r2SCAN+rVV10 predicts that the reaction Ge-Se + HBr → Ge-Br + H-Se of one molecule with one Ge-Se bond in glassy GeSe2 (post-reaction configuration for one typical 2.65 Å bond, original first shell of the attacked Ge: 3 Se, of the leaving Se: 3 Ge at 97° and 105° to the bond) (remark: a learned potential made the glass; the attacked bond doesn't fully break) has a r(Ge_attacked–Se_leaving) of 3.03 Å, an internuclear distance r between the attacked germanium and the bromine of the attacking molecule of 2.50 Å, a separation of the migrating hydrogen from the molecule-derived bromine of 4.97 Å and a d(Se_leaving–H_transferred) of 1.49 Å.